Computed values

sulfur(IV) fluoride (SF₄) (P4̄2₁m) / the Bethe-Salpeter equation for an X-ray absorption spectrum (on r²SCAN's bands) / cross-section at the first peak of the S K edge by the Bethe-Salpeter equation 0.71 Mb
trifluorosulfonium tetrafluoroborate ((SF₃)(BF₄)) (R3m) / the Bethe-Salpeter equation for an X-ray absorption spectrum (on r²SCAN's bands) / cross-section at the first peak of the S K edge by the Bethe-Salpeter equation 1.49 Mb
bcc sulfur(VI) fluoride (Im3̄m) / the Bethe-Salpeter equation for an X-ray absorption spectrum (on r²SCAN's bands) / cross-section at the first peak of the S K edge by the Bethe-Salpeter equation 2.20 Mb